Simulation summary

* GeSe2O6 in No. 14, +0.5% isotropic strain within the (100) plane: DFT-r2SCAN static dielectric constant 7.4
* NaF3 in R-3m: DFT-PBEsol static dielectric constant 23.7
* CdZnH2O2F2 in No. 6: DFT-PBEsol static dielectric constant 10.5
* YAlO3 (yttrium orthoaluminate) in No. 74: DFT-r2SCAN static dielectric constant 22.3; vs experimental value: YAlO3 (Pnma): static permittivity = 16 (298 K)